DFT results

The neutral V_Al defect (site 1 of 5) in GaAl5P6 [Cm] (36-site supercell) was studied in SCAN (remark: doubtful: the moment doesn't fit the electron count, so bands are partly filled on this k-mesh), where its total spin moment ms of the cell equals 1.222 μ_B and its maximum site-projected spin moment equals 0.305 μ_B.
Within rSCAN, Ti4PdPt3Sn4 [P-43m] is found to have an effective mass of electrons of 1.26 m0.
A sheet of SnGeSe2 [P21/m] (3 layers) was studied in rev-vdW-DF2, where its effective mass of electrons equals 0.20 m0.
Within PBE, the (111) surface of HfRh3 [Pm-3m] (6.8 Å film) is found to have an average nearest-neighbor distance ⟨dNN⟩ of 2.728 angstrom, a slab thickness between the outermost nuclei of 4.436 angstrom and a shortest interatomic distance d_min of 2.713 angstrom.